Calculations on 3C-silicon carbide (110) (H-terminated 7.7 Å slab) with GGA-PBE yield an ionization potential (IP) of 5.11 eV.
With PBE+U, we obtain for the point defect Ge_Ni in lithium nickel oxide (LiNiO2) [I4_1/amd, #141] (25% Ge-doped) a density of states within about 0.4 eV of the Fermi energy of 0.167 states/eV per atom, a spin polarization near E_F of 97.77 %, a total spin moment m_s of the cell of 4 μ_B and a maximum spin magnetic moment on a single atom of 1.748 μ_B.